{"formula": "Si0.5Ge0.5(100)-(2×1), with one H on each dimer atom, then modified (added HCl: 2.4 per nm²)", "case": "recoil ejection of GeH2 from the surface, kick along the outward normal to the group GeH2 as a whole, which has 2 Ge-Ge bonds to the surface and whose Ge lies 3.11 Å below the highest atom, 1.22 nm² cell at 0 K", "xc": "r²SCAN+rVV10 on r²SCAN geometries", "remark": "not checked against measurements", "frozen-fragment dissociation energy for loss of neutral GeH2 [eV]": 4.46}